| Compound | Symmetry | Theory | Remark | Magnetic moment per atom [μB per atom] |
|---|---|---|---|---|
| TiGaO3 | C2/m | r2SCAN meta-GGA | - | 0.0 |
| Ir2RuB2 | P63/mmc | r2SCAN meta-GGA | - | 0.0 |
| NiLu2Ge6 | C2/m | r2SCAN meta-GGA | - | 0.0 |
| Li2PdAl | F-43m | r2SCAN meta-GGA | - | 0.0 |
| BiBO3 | Cc | r2SCAN meta-GGA | - | 0.0 |
| TiMgO2 | P-6m2 | r2SCAN meta-GGA | - | 0.0 |
| Al2Zn3Sb2Te3 | C2 | r²SCAN+rVV10 | - | 0.0 |
| Ca7AgCu6O12Cl4 | P1 | r²SCAN+rVV10 | - | 0.0 |
| Ta2La3LiO8F4 | C2/c | r2SCAN meta-GGA | - | 0.0 |
| AlRuLu2 | Amm2 | r2SCAN meta-GGA | - | 0.0 |
| V2SiO4 | Pmma | r2SCAN meta-GGA | the magnetic order is undecided | 0.0 |
| Cu2HgGeSe2S2 | C2 | r2SCAN meta-GGA | - | 0.0 |
| Ca2RuO4 | Pbam | r2SCAN meta-GGA | - | 0.0 |
| MoBiSrLiO6 | P21 | r2SCAN meta-GGA | - | 0.0 |
| Ag13Te | Cmcm | r²SCAN+rVV10 | - | 0.0 |
| ZrHf3Si2 | Cmmm | r2SCAN meta-GGA | - | 0.0 |
| InBr | Cmcm | HSE06+D3 | - | 0.0 |
| Pd3Ac | Pm-3m | r2SCAN meta-GGA | - | 0.0 |
| gamma-brass Zn11Ir2 | - | r2SCAN meta-GGA | - | 0.0 |
| Hg7Cu17Ge7PS32 | P-42m | r²SCANh | - | 0.0 |
| TiGd4O4Se4 | C2/m | r2SCAN meta-GGA | the magnetic order is undecided | 0.0 |
| HgBiO2Cl | P21/m | r²SCAN+D4 | - | 0.0 |
| Bi2Sn8HgIr9 | R-3m | r2SCAN meta-GGA | - | 0.0 |
| Cd4Te3Se | Pmm2 | r²SCANh | - | 0.0 |